Simulation summary

Sn substitution for Al at the (112)[1-10] symmetric tilt GB in CuAl2 (θ phase), optimal segregation site, A = 0.83 nm² per solute atom by r2SCAN → nearest Cu neighbor distance of the Sn solute 2.56 Å, nearest Al neighbor distance of the Sn solute 2.74 Å, V_Vor(Sn solute) 19.2 Å³